DFT results

Ni₃V₂Se₈ (Pbam) by r2SCAN → average Bader volume of Ni 12.1 Å³, average Bader volume of V 9.4 Å³, average Bader volume of Se 25.8 Å³
KNb₁₃O₃₃ (C2/m) by r2SCAN → average Bader volume of K 20.6 Å³, average Bader volume of Nb 9.4 Å³, average Bader volume of O 15.4 Å³
Ba₂Zn₅Si (Cmcm) by r2SCAN → average Bader volume of Ba 26.3 Å³, average Bader volume of Zn 20.8 Å³, average Bader volume of Si 30.0 Å³
In₃SnBi (C2/m) by r2SCAN+rVV10 → average Bader volume of In 26.5 Å³, average Bader volume of Sn 28.3 Å³, average Bader volume of Bi 32.9 Å³
Au₈Ga (I4/mmm) by r2SCAN → average Bader volume of Au 17.9 Å³, average Bader volume of Ga 12.7 Å³
Na₂YPaTe₄ (P2/m) by r2SCAN+rVV10 → average Bader volume of Na 10.0 Å³, average Bader volume of Y 16.7 Å³, average Bader volume of Pa 24.4 Å³, average Bader volume of Te 47.4 Å³
NaPtUS₃ (Cmcm) by r2SCAN → average Bader volume of Na 10.2 Å³, average Bader volume of Pt 23.0 Å³, average Bader volume of U 18.4 Å³, average Bader volume of S 26.3 Å³
YFe₂Al₃ (Cmcm) by r2SCAN → average Bader volume of Y 17.1 Å³, average Bader volume of Fe 22.3 Å³, average Bader volume of Al 12.9 Å³